{"compound": "Zr4TiRu6As6", "space_group": "Im-3m", "method": "DFT (PBE)", "formation energy per atom [eV per atom]": -0.70}
{"compound": "orthorhombic GaOCl (gallium oxide chloride)", "space_group": "No. 63", "method": "HSE06 hybrid DFT", "calculated energy gap [eV]": 5.41}